Simulation summary

crystal & system & theory & remark & a_iso(⁹¹Zr) [MHz] \\
\hline
m-zirconium(IV) oxide & Si_{Zr}–Sr_{Zr} complex, charge -1, spin 1/2, about C1 symmetry, nucleus: Zr with 7 O at 2.08 to 2.27 Å, 2.27 Å from the atom with the most spin & DD-PBE0 on HSE06 geometries & this charge is never the stable one; the isotropic part is numerically unsure by about 3 MHz; the isotropic part lacks core polarization & 10.0 \\